Calculations on copper with DFT-PBEsol yield a density of states within about 0.2 eV of the Fermi level of 0.296 states/eV per atom, a mean Fermi velocity of 10.97 10⁵ m/s, a shear modulus (Hill average) of 59.17 GPa, a Young's modulus (Hill average) of 158.7 GPa, an elastic constant C11 of 206.3 GPa and an elastic constant C12 of 145.9 GPa. Experimentally, it has a shear modulus of 44 GPa (fcc), a Young's modulus of 120 GPa (fcc), a C11 of 176.2 GPa (0 K, adiabatic) and a C12 of 121.4 GPa (A1, single crystal, 298 K, adiabatic).